First-principles data

At the DFT-r2SCAN level, a Ga atom (bonded to 4 O; 3.17 Å from the defect) at an O vacancy (charge +2; the missing O was bonded to 3 In and 1 Ga; nearest metals In at 2.4 Å, In at 2.5 Å, Ga at 2.7 Å, In at 2.7 Å and Ga at 3.2 Å) in indium gallium oxide (amorphous, 1 In per 1 Ga) (remark: not checked against measurements; a learned potential made the glass; the structure isn't a minimum in HSE06; without the cell's charged background, about 0.2 eV higher per unit of positive charge; with the core hole its sign may differ) shows an initial-state Ga 1s binding energy relative to the average for gallium in the defect-free film of 0.66 eV and an initial-state Ga 1s core-level binding energy shift relative to the same atom in the defect-free structure of 0.06 eV.

At the DFT-r2SCAN level, an O atom (bonded to 3 In and 1 Ga at 2.00 to 2.34 Å) in amorphous phase of In-Ga-Zn-O with 10:1:1 cation stoichiometry (defect-free, melt-quenched sample 6) (remark: such values missed their lab check; a learned potential made the glass) shows a ¹⁷O quadrupole coupling C_Q (eQV_zz/h) of -2.71 MHz and an electric-field-gradient (EFG) asymmetry η of 0.80.

At the LAK on r²SCAN geometries level, an O atom (bonded to 1 In and 2 Ga; 2.91 Å from the defect) at an O vacancy (charge 0; the missing O was bonded to 1 In and 3 Ga; nearest metals Ga at 1.6 Å, Ga at 1.7 Å, Ga at 2.3 Å, In at 2.7 Å and Ga at 3.2 Å) in indium gallium oxide (amorphous, 1 In per 2 Ga) (remark: such values missed their lab check; a learned potential made the glass) shows a ¹⁷O quadrupole coupling C_Q (eQV_zz/h) of 5.39 MHz.

At the PBEsol on HSE06 geometries level, the F<sub>O</sub>-Si<sub>Ge</sub> complex in α-quartz GeO<sub>2</sub> (charge 0, spin 1/2, about C1 symmetry, nucleus: Ge with 3 O at 1.77 to 1.78 Å, with the most spin) (remark: this charge is never the stable one; the isotropic part lacks core polarization) shows an a<sub>iso</sub>(⁷³Ge) of -683 MHz and a ⁷³Ge axial hyperfine parameter b (defined by A∥ = a + 2b) of -15.7 MHz.

At the PBEsol ΔSCF on r²SCAN+rVV10 geometries level, a surface Si atom (bonded to 2 Si and Ge, and to F of the adsorbate; 3.3 Å below the adsorbate-free surface's top heavy atom) beside reacted ClF3 (split into Cl (on Si) and 3 × F (on Si)) on Si0.5Ge0.5(100)-(2×1), with one Cl on each dimer atom (coverage 0.82 per nm²) (remark: one random arrangement of the alloy; other products may be lower) shows a Si 2p3/2 core ionization energy (relative to the vacuum level of the surface with no adsorbate, calibrated using one experimental peak) of 106.25 eV and a silicon 2p3/2 core-electron binding energy shift (ΔCEBE) from the same level in the substrate of 0.89 eV.

According to DFT-PBEsol, the band of the Hf-N stretch of N bonded to two C and Hf (mixed with the rock of CH3 bonded to N; symmetric N-C stretch of CH3 bonded to N; 2 modes per cell) at the reacting site after the step O-H* + Hf(NMe2)4 → O-Hf(NMe2)3* + HNMe2 on Ge(100)-(2×1), with one OH and one H on each dimer, and every OH on the same side of the row (1.3 nm² cell) (remark: not checked against measurements; another conformer than in r2SCAN+rVV10; the product may have lower forms) has an IR intensity per cell with the field normal to the surface of 9.8 km/mol.

According to HSE06 ΔSCF on r²SCAN geometries, an O atom (of a hydroxyl; neighbours Ga at 1.87 Å (which has 4 O), In at 2.19 Å (6 O); H at 0.989 Å; 0.99 Å from the defect) at interstitial H (charge -1; as a hydroxyl; nearest metals Ga at 2.5 Å, In at 2.7 Å, In at 2.8 Å, In at 3.0 Å and Ga at 3.0 Å) in amorphous In-Ga-Zn oxide (In:Ga:Zn = 2:3:1) (remark: a learned potential made the glass; it may ionize in a larger cell; metals trap two of the electrons, and in HSE06 such forms are almost never as stable as charge +1; without the cell's charged background, about 0.2 eV higher per unit of positive charge) has a core-electron binding energy shift ΔCEBE of O 1s from the O mean in the defect-free film of 0.66 eV.

According to DFT-PBEsol, Ag at the Mo(110)/Ru(0001) coincidence interface (solute coverage 1 atom per 1.05 nm², 15:16 coincidence cell, 24.7° rotation, Ru strained 3% and 0.9%) (remark: the same calculation in r2SCAN missed its lab check; an idealized interface, with no sites tried inside the Ru) has a change in Griffith work of interfacial separation per solute atom (Rice-Wang, negative if embrittling), solute on the molybdenum fracture surface of -1.09 eV.

According to RPBE//r²SCAN+rVV10, the reaction Zr(OiPr)* + iPrOH(g) → Zr(OiPr)2* + H* (on O) at a top Zr atom (originally bonded to 6 O) on adsorbate-free m-ZrO<sub>2</sub>(-111) (surface unit cell of 1.33 nm²) (remark: not checked against measurements) has a ΔE of ligand uptake of -0.09 eV.

At the DD-PBE0 on HSE06 geometries level, W on In's site in InGaZnO4 [P2/m] (Ga and Zn ordered in rows, charge +2, spin 1/2, on the In site with 6 O at a mean 2.19 Å, about Ci symmetry, nucleus: W with 6 O at 1.92 to 2.04 Å, part of the defect and with the most spin) (remark: transition-metal guests' couplings missed their lab check; sensitive to the k-mesh; the orbital term is left out, and may be large; the isotropic part lacks core polarization) shows an axial part b of the tungsten-183 hyperfine interaction (A∥ = a<sub>iso</sub> + 2b) of -33.2 MHz.

At the DFT-r2SCAN level, InGaZnO4 (R3m) with W on 6.25% of the Ga sites (7.7×10²⁰ cm⁻³) (crystal with Ga and Zn in separate layers, periodic array of neutral dopants, at the undoped r2SCAN lattice, site symmetry 3m, no spin-orbit coupling) (remark: not checked against measurements; another form is close in energy, and other methods may prefer it) shows a band velocity at the Fermi surface normalized to the undoped band's (corrected for the dopant array's band folding) of 0.98, a retained spectral weight (unfolded band, Fermi surface) of 98 %, a W contribution to the band at the Fermi level of 1.0 % and a projected weight of the undoped band on the atom to be replaced, at the Fermi surface of 1.0 %.

At the transition-state theory with Eckart tunneling on PBE0-D3(BJ)//ωB97X-D3(BJ) level, the gas-phase protolysis MoF5 + CH3CH(CH3)OH → Mo(CH3CH(CH3)O)F4 + HF (remark: the same calculation in ωB97M-V missed its lab check on rates; overstated, as the saddle lies below the reactants) shows a log10 of the high-pressure-limit rate constant (cm³ molecule⁻¹ s⁻¹) at 100 °C of -11.9, a log10 of the high-pressure-limit rate constant (cm³ molecule⁻¹ s⁻¹) at 200 °C of -12.7, a log10 of the high-pressure-limit rate constant (cm³ molecule⁻¹ s⁻¹) at 300 °C of -13.2 and a log10 of the high-pressure-limit rate constant (cm³ molecule⁻¹ s⁻¹) at 400 °C of -13.5.

According to LC-ωPBE-D3(BJ)/SMD//B3LYP-D4, aqueous germanium–germanium bond oxidation in the GeH<sub>2</sub>(GeH<sub>3</sub>)–GeH<sub>3</sub> cluster model of Ge with HO<sub>2</sub>⁻ as the oxidant (concerted oxidation with 4 additional explicit waters, etchant concentration 1 mol L⁻¹) (remark: this method missed its lab check; ωB97M-V's barriers for Ge and SiGe are far above those from measured etch rates) has a Gibbs free energy barrier at 25 °C (largest rise from the reactants or any preceding minimum) of 151.6 kJ mol⁻¹ and a log10 of the per-bond transition state theory rate in s⁻¹ at 25 °C in 1 M etchant of -13.8.

At the DFT-PBEsol level, lateral Ru diffusion within the coincidence-lattice interface of Ir(111) on Ti-terminated TiN(111) (16:13 heterointerface supercell, azimuthal angle 13.9°, misfit strain of 0.8% and 0.8% accommodated in TiN) (remark: the same calculation in r2SCAN missed its lab check; an idealized interface; metastable, as the host can rebuild around the defect; not relaxed in its magnetic state) shows a change in diffusion activation energy from bulk to boundary (direction of lowest activation energy) of -0.50 eV and a difference between grain-boundary and bulk activation energies plus segregation energy (lowest-barrier direction) of -0.47 eV.

At the HSE06 on r²SCAN geometries level, a Ga atom (bonded to 4 O; 3.73 Å from the defect) at an O vacancy (charge +2; the missing O was bonded to 2 In and 1 Zn; nearest metals In at 2.3 Å, In at 2.5 Å, Zn at 2.8 Å, Ga at 2.9 Å and Ga at 3.0 Å) in amorphous phase of In-Ga-Zn-O with 2:1:3 cation stoichiometry (remark: such values missed their lab check; a learned potential made the glass) shows a ⁷¹Ga NMR quadrupolar coupling parameter C_Q of -14.2 MHz.

At the DFT-r2SCAN level, an In atom (bonded to 6 O at 2.11 to 2.34 Å) in indium gallium oxide (amorphous, 2 In per 1 Ga) (defect-free, melt-quenched sample 6) (remark: such values missed their lab check, which had only other elements; a learned potential made the glass) shows a nuclear quadrupole interaction constant C_Q(¹¹⁵In) of 123 MHz and an electric-field-gradient (EFG) asymmetry η of 0.15.

At the ωB97X-D3(BJ) level, the transition state of the gas-phase protolysis Sn(OH)3Cl + H2O → Sn(OH)4 + HCl (singlet path) shows an absolute value of the imaginary frequency of 454 cm-1 and a Hirshfeld partial charge summed over the first reactant's atoms of -0.04 e.

According to optB88-vdW//rev-vdW-DF2, the reaction Si2Cl6* → 2 SiCl3* on Ni-terminated δ-Ni2Si(100) (axes b < a < c) precovered with 13.4 Si per nm² (1.05 nm² surface supercell) (remark: the same calculation in rev-vdW-DF2 missed its lab check on clean surfaces' barriers; a lower path, on which other bonds change too, may exist; only an estimate, as no saddle converged; it binds differently on the clean surface; the clean surface's value is doubtful) has a ΔΔE_TS (covered − clean, each vs. gas phase) of 0.81 eV.

At the DFT-r2SCAN level, an O atom (neighbours In at 2.09 Å (which has 6 O), In at 2.16 Å (5 O), In at 2.19 Å (5 O), In at 2.26 Å (6 O)) in In<sub>2</sub>O<sub>3</sub> with an amorphous structure (defect-free, melt-quenched sample 7) (remark: not checked against measurements; a learned potential made the glass) shows an initial-state O 1s binding energy relative to the average for oxygen in the defect-free film of 0.24 eV.

According to optB88-vdW//rev-vdW-DF2, the reaction SiH2Cl2* → SiH2Cl* + Cl* on Si-terminated C54-TiSi2(111) precovered with 10.3 CH3 per nm² (1.36 nm² cell) (remark: the same calculation in rev-vdW-DF2 missed its lab check on clean surfaces' barriers; the surface itself rearranges; the layer rearranges into a higher form than its reference, and a lower one may exist; an adsorbed state may be short-lived; the layer has a lower arrangement that the search missed; the layer rearranges into a lower form than its reference; may include a further rebuilding of the surface; the barrier may be too low, as DFT didn't follow the whole path) has an E<sub>TS</sub> − E(separately adsorbed products) of 1.34 eV.

At the r²SCAN+rVV10 level, (001)-oriented polar orthorhombic Hf<sub>0.5</sub>Zr<sub>0.5</sub>O<sub>2</sub> (space group Pca2_1) between short-circuited titanium-terminated TiN(111) electrodes (8 cation planes thick, ordered alloy, rock-salt TiN strained to fit the film, abrupt single-domain model, polarization counted from cubic fluorite, with Ta in place of the metal of the electrode's first plane at its top interface, polarized toward the top interface, at the interface that the polarization points toward) (remark: not checked against measurements) shows an areal density of Zr(film)–Ta(electrode) contacts of 12.6 per nm², a shortest Zr(film)–Ta(electrode) distance of 2.90 angstrom and an average Zr(film)–Ta(electrode) contact distance of 3.23 angstrom.

At the DFT-r2SCAN level, the H<sub>i</sub>-H<sub>i</sub> complex in hexagonal La<sub>2</sub>O<sub>3</sub> [P-3m1] (defect charge of 0) shows an average Bader charge of 6 O atoms 2.5 Å from the defect center of -1.36 e, an average Bader charge of 6 La atoms 2.8 Å from the defect center of 2.09 e, an average Bader charge of 2 O atoms 3.1 Å from the defect center of -1.44 e and an average Bader charge of 2 La atoms 4.8 Å from the defect center of 2.08 e.

At the DFT-PBEsol level, W segregant at the N-terminated Cu(111)/WC-type TaN(0001) coincidence interface (1 solute per 0.66 nm², 4:3 surface unit cell match, twist angle 30°, TaN strain -0.6% and -0.6%) (remark: the same calculation in r2SCAN missed its lab check; an idealized interface, with no sites tried inside the TaN; the two sides sheared, so it depends on the coverage; the fracture surfaces are metastable) shows a Rice-Wang change in work of separation per solute atom, solute on the TaN fracture surface (negative if embrittling) of -0.31 eV.

At the finite-field PBEsol level, those unreacted O-H bonds that were held in place (1 per cell) around the step O-H* + (O)2HfCl2* → (O)3HfCl* + HCl (earlier: HfCl4 binds at O-H and loses Cl as HCl, then the grafted group loses Cl as HCl to another O-H; one surface proton had also moved) on hydroxylated m-HfO<sub>2</sub>(001) with 7.6 bridging OH/nm² (1.1 nm² supercell) (remark: not checked against measurements; each bond is taken as a local mode) shows a summed IR stretch intensity (before the step, E ⊥ surface) of 8 km/mol.

According to ωB97M-V//r²SCAN+rVV10, the etch step *Y + *OH + HF(g) + HF(g) → *Y-F + HF(g) + H2O(g) (HF turning OH into H2O, with a second HF as the proton's relay) on hydroxylated bixbyite Y2O3(111), with 3.1 bridging OH per nm² (surface unit cell of 1.94 nm²) (remark: not checked against measurements; a barrierless path may exist; a higher saddle may lie on the way; the product is barely a minimum; the saddle covers only a later part of the step; the saddle covers only part of the step; the saddle may be that of another motion) has a reverse reaction barrier with the products still adsorbed of 0.01 eV.

At the r²SCAN+rVV10//rev-vdW-DF2 level, SiHCl<sub>3</sub> adsorbed on the PF<sub>3</sub>-precovered Si-terminated Mo<sub>3</sub>Si(110) surface (3.7 PF<sub>3</sub>/nm²) (1.35 nm² surface supercell) (remark: the same calculation in rev-vdW-DF2 missed its lab check on clean surfaces) shows an E<sub>ad</sub> (negative = bound) of -0.62 eV.

According to DFT-r2SCAN, an O atom (bonded to 1 In and 3 Zn; 3.50 Å from the defect) at an O vacancy (charge +2; the missing O was bonded to 1 Ga and 3 Zn; nearest metals Zn at 2.0 Å, Zn at 2.1 Å, Zn at 2.1 Å, Ga at 2.5 Å and Zn at 3.2 Å) in amorphous phase of In-Ga-Zn-O with 1:3:6 cation stoichiometry (remark: not checked against measurements; a learned potential made the glass; without the cell's charged background, about 0.2 eV higher per unit of positive charge; with the core hole its sign may differ) has an initial-state O 1s binding energy relative to the average for oxygen in the defect-free film of 0.01 eV and an initial-state O 1s core-level binding energy shift relative to the same atom in the defect-free structure of 0.02 eV.

At the HSE06 ΔSCF on r²SCAN geometries level, an O atom (neighbours Zn at 2.04 Å (which has 5 O), In at 2.10 Å (5 O), In at 2.18 Å (5 O), In at 2.28 Å (5 O); 2.36 Å from the defect) at an O vacancy (charge +2; the missing O was bonded to 4 In; nearest metals In at 2.3 Å, In at 2.4 Å, In at 2.5 Å, In at 2.6 Å and Ga at 3.5 Å) in amorphous phase of In-Ga-Zn-O with 3:1:2 cation stoichiometry (remark: not checked against measurements; a learned potential made the glass; without the cell's charged background, about 0.2 eV higher per unit of positive charge) shows a core-electron binding energy shift ΔCEBE of O 1s from the O mean in the defect-free film of 0.55 eV.

At the CCSD(T)//ωB97X-D3(BJ) level, the vapor-phase conversion of CoCl<sub>2</sub> into CoH(SiHCl<sub>2</sub>)Cl<sub>2</sub> via SiH<sub>2</sub>Cl<sub>2</sub> oxidative addition (remark: the same calculation in ωB97M-V missed its lab check on transition metals' reaction enthalpies; a species has a lower, rearranged form) shows a heat of reaction ΔH at 298 K of 215.0 kJ mol⁻¹.

At the TASK level, a missing Ge atom close to the GeO<sub>2</sub>/Ge(001) heterointerface (depth 5.1 Å in Ge (interface 1), site coordinated by 4 Ge) (remark: one site in one model; a nearby site is lower; a lower state of another sort isn't counted; not converged with the cell's size; the same calculation in HSE06 missed its lab check) shows an effective correlation energy U_eff at charge state -3 of 0.25 eV.

At the DFT-PBEsol level, Ag substituting for Cu at the Σ5 (310)[001] symmetric tilt grain boundary in θ-CuAl2 (1.1 solute atoms per nm²) (remark: not checked against measurements; may include another fault beside the boundary) shows a segregation energy from the same sort of site in bulk CuAl<sub>2</sub> (negative if bound) at the most stable site of -0.07 eV.

At the DFT-r2SCAN level, the point defect Si<sub>Al</sub> in InAlP<sub>2</sub> [P-4m2] shows a no. of unpaired e⁻ (charge +1) of 0.0 and a no. of unpaired e⁻ (charge 0) of 1.